HgMgTe$_4$Zn$_2$ [R3m] / DFT-r2SCAN / calculated widest gap in the density of states around E$_F$: 0.941 eV / calculated occupied-unoccupied gap: 0.941 eV
L10 CoPt [P4/mmm], Ni substituting for Pt, 1 in 16 / DFT-PBEsol / a-axis length: 2.647 Å / unit-cell edge length c: 3.659 Å / mean dopant–neighbour distance over the 12 closest atoms: 2.582 Å / volumetric strain based on volume per atom: -1.098 %
AgBr$_6$Fr$_2$La [Fm-3m], neutral Br self-interstitial (Br$_{\mathrm{i}}$), calculated in a cell of 40 atoms / DFT-r2SCAN / greatest distance moved by any host atom: 0.635 Å
Mg$_2$Rh [P-62m], (10-10)-oriented surface, thickness t = 12.9 Å / rev-vdW-DF2 / calculated band gap E$_g$: 0.00 eV
Al$_3$Au$_2$Hf$_3$Ir [P-62m], (10-10)-oriented surface, thickness t = 5.8 Å / r²SCAN+SOC / E$_{vac}$ − E$_F$: 3.59 eV
Co$_5$NbNiTa [P4/mmm], neutral Nb on the Co site (NbCo) (next to 6 Co, 2 Nb, 2 Ni and 2 Ta), calculated in a cell of 32 atoms / r²SCAN+rVV10 (remark: doubtful: the cells may be in different spin or electronic states, so their differences needn't come from the stated change) / average DOS within approximately ±0.4 eV of the Fermi level: 0.625 states/eV per atom / cell spin magnetic moment: 9.851 μ_B
Ga$_4$LaPt$_6$ [P-6m2], Si atom occupying a Ga lattice site (SiGa) (9-fold site), 1 out of 12 / DFT-PBEsol / energy of substitution: -0.59 eV
CsCl-type GaRh, neutral vacancy on the Rh sublattice (VRh), calculated in a cell of 32 atoms / DFT-r2SCAN / average DOS within approximately ±0.4 eV of the Fermi level: 0.324 states/eV per atom